Calculations on an O atom (bonded to 1 Ga and 3 Zn at 1.92 to 2.03 Å) in amorphous phase of In-Ga-Zn-O with 1:3:6 cation stoichiometry (no defects, quench #8) with LAK on r2SCAN geometries (remark: such values missed their lab check; a learned potential made the glass) yield a ¹⁷O quadrupolar coupling constant C_Q of 1.82 MHz.